bismuth iron oxide (No. 161), (112̄0) facet, 5.5 Å film | PBEsol (remark: not the ground state; doubtful: differences from other cells or methods may come from unequal k-meshes, smearings or other settings) | maximum spin magnetic moment on a single atom: 2.729 Bohr magnetons
AgSe (No. 216), (110) facet, 10.5 Å film | revPBE+D3(BJ) | DOS within ~0.2 eV of E_F: 0.941 states/eV per atom
PtNi3Si4 (Pmc21) | PBE | DOS within ~0.4 eV of E_F: 0.277 states/eV per atom
ordered Hf₀.₅Zr₀.₅TaS₄ (No. 10), point defect V_{S}⁰ (next to 2 Hf and 1 Ta), 24-atom cell | PBE+D3(BJ) | avg. 1NN radial relaxation around the defect (+ outward, − inward): 0.000 angstrom | maximum atomic displacement in the host lattice: 0.044 angstrom
SrIn₂P₂ (No. 194), (112̄0) facet, 4.1 Å film | PET-OMAD-S+D3(BJ) (machine-learned potential) | specific surface energy: 0.95 J m-2
ZrTiNbN3 (Imm2) | PBE | formation enthalpy: -1.48 eV/atom
Ti₂CS MAX phase, (112̄0) facet, 6.3 Å film | r²SCAN | DOS within ~0.2 eV of E_F: 0.469 states/eV per atom
Au₄Ag (No. 166) | EAM (force field) (remark: without LO-TO splitting) | highest phonon wavenumber at q = 0 (without LO–TO splitting): 141 cm^-1
LiSr₂CoN₂ (No. 136), point defect Li_{Co}⁰, 24-atom cell | PBE | avg. 1NN radial relaxation around the defect (+ outward, − inward): 0.075 angstrom | maximum atomic displacement in the host lattice: 0.099 angstrom
Heusler Co₂FeSi | PBE (remark: doubtful) | DOS within ~0.4 eV of E_F: 0.720 states/eV per atom | spin polarization near the Fermi level: -45.10 %
SiC₃ (No. 115) | PBE (remark: doubtful: the cell and its end members may not have kept one structure) | alloy formation energy referenced to the Fd3̄m phases of carbon and silicon: 390.1 meV per atom
In5AlN6 (P31m) | GFN1-xTB (tight binding) | average volume per atom: 16.5 Å³ per atom
WTeMo2O12 (P4) | r²SCAN (remark: doubtful: it includes the strain energy of another functional's geometry) | formation enthalpy: -1.84 eV/atom
cesium hexachlororhenate(IV) (No. 225), point defect S_{Cl}, 1 in 24 | HSE06 (remark: doubtful) | calculated largest spacing between adjacent energy levels near the Fermi level: 1.210 eV
Al₄GeO₈ (No. 12), (001) facet, 15.1 Å film | PBEsol | ionization energy: 6.66 eV
SnGeSb4Te8 (C2/m), sheet, 2 layers | HSE06@PBE | ionization energy: 4.65 eV